Computed values

Within r²SCAN on HSE06 geometries, a Sn-site vacancy next to Nb at the Sn position in rutile SnO₂ (space group P4₂/mnm) (charge -2, spin 1/2, about C1 symmetry, nucleus: Sn with 6 O at 1.93 to 2.12 Å, 2.1 Å from the atom with the most spin) (remark: the isotropic part lacks core polarization) is found to have an isotropic ¹¹⁹Sn hyperfine coupling a of 172 MHz and an axial ¹¹⁹Sn hyperfine coupling b (A∥ = a + 2b) of 6.03 MHz.